First-principles data

* MgZnSn2P4O16 (C2/m): MS1 (remark: doubtful: it includes the strain energy of another functional's geometry) ΔH_mix relative to MgSnP2O8 (C2/m) and ZnSnP2O8 (C2/m) 0.887 meV atom⁻¹